Simulation summary

| compound | symmetry | functional | axial strain εa (%) at a volume strain of 1% | percent change in lattice parameter c per 1% change in volume |
|---|---|---|---|---|
| Ba3SiO5 | I4/mcm | r²SCAN | 0.40 | 0.19 |